Simulation summary

Q: What does DFT (PBE) give for the CH2-bridged dimer H3C–Si(NH)–CH2–Si–H with +1.5% applied strain?
A: The destabilization energy from strain and crowding is 1.40 eV per dimer and the ionisation energy is 3.82 eV.

Q: What does DFT (PBE) give for the H–Si(NH)–O–Si(O)(O)–OCH3 dimer configuration (ε = +2%)?
A: The destabilization energy from strain and crowding is 1.01 eV per dimer and the ionisation energy is 3.82 eV.

Task: estimate the DFT (PBE) result for the H3CO–Si(O)(O)–Si–CCH surface dimer under −1% strain.
Answer: destabilization energy from strain and crowding 0.79 eV per dimer and ionisation energy 3.72 eV

Q: What does DFT (PBE) give for F–Si(NH)–Si–Br dimers?
A: The destabilization energy from strain and crowding is 0.95 eV per dimer and the ionisation energy is 5.56 eV.

Q: What does DFT (PBE) give for the HO–Si–NH–Si–NH2 surface dimer?
A: The destabilization energy from strain and crowding is -0.06 eV per dimer.

Q: What does DFT (PBE) give for H3C–Si(NH)–O–Si(O)–OCH3 dimers?
A: The destabilization energy from strain and crowding is 1.49 eV per dimer and the ionisation energy is 3.74 eV.

Task: estimate the DFT (PBE) result for H2N–Si–O–Si(O)–OH dimers at −1% strain.
Answer: destabilization energy from strain and crowding 0.38 eV per dimer and ionisation energy 3.99 eV

Q: What does DFT (PBE) give for the dimerized F–Si(O)–Si–SH surface?
A: The destabilization energy from strain and crowding is 0.87 eV per dimer and the ionisation energy is 5.58 eV.

Q: What does DFT (PBE) give for the +0.5%-strained HO–Si(O)(O)–Si–H dimer configuration?
A: The destabilization energy from strain and crowding is 0.48 eV per dimer and the ionisation energy is 4.67 eV.